Simulation summary

## Sc1 V4 W1 in F-43m
r2SCAN results
volume: 15.0 Å³ per atom

## As1 Cu1 Ni1 in F-43m
PBEsol results
volume: 13.8 Å³ per atom

## AcAg2BS4 in I222
r2SCAN results
volume: 20.2 Å³ per atom

## Bi1 Mg1 Zr1 in P4/nmm
PET-OMAD-S (machine-learned potential) results
volume: 24.1 Å³ per atom

## Ir1 Mo2 Si3 in P4/mmm
PET-OMat-S (machine-learned potential) results
volume: 13.8 Å³ per atom

## ordered Al0.25In0.25Ga0.5As0.75Sb0.25 in Amm2, +1.5% (001) biaxial strain
HISS+SOC results
volume: 25.7 Å³ per atom

## Mg3CdGe8 in R-3m
r2SCAN results
volume: 21.3 Å³ per atom

## Ca1 O6 Sr1 Te1 Zn1 in Cm
HSE06 results
volume: 12.2 Å³ per atom